| compound | case | theory | shortest adsorbate-to-substrate O–Mo bond distance [Å] | maximum C-H bond length within the adsorbate [Å] | d(C–C) in the adsorbate [Å] | C-O bond length of the adsorbed species [Å] | O-H bond length of the adsorbed species [Å] |
|---|---|---|---|---|---|---|---|
| CH3CH2OH adsorbed on Mo(110) precovered with 10.7 CO per nm² | 1.12 nm² cell | rev-vdW-DF2 | 2.21 | 1.10 | 1.51 | 1.48 | 0.98 |